First-principles data

P4O7S (P-1) | r²SCAN+rVV10 | energy spacing of the two uppermost valence bands 0.00 eV
C10H10BrO5P (P-1) | r²SCAN+rVV10 | energy spacing of the two uppermost valence bands 0.23 eV
Re6Rb4S13 (C2/c) | r²SCAN+rVV10 | energy spacing of the two uppermost valence bands 0.08 eV
Sr4TeS3 (R-3m) | r²SCAN+rVV10 | energy spacing of the two uppermost valence bands 0.00 eV
NaK2Rb3Br6 (C2/m) | r²SCAN+rVV10 | energy spacing of the two uppermost valence bands 0.00 eV
Rb2HgBr3Cl (Immm) | r²SCAN+rVV10 | energy spacing of the two uppermost valence bands 0.24 eV
IF7 (Aea2) | r²SCAN+rVV10 | energy spacing of the two uppermost valence bands 0.00 eV
C6H13O3P (P21/m) | r²SCAN+rVV10 | energy spacing of the two uppermost valence bands 0.02 eV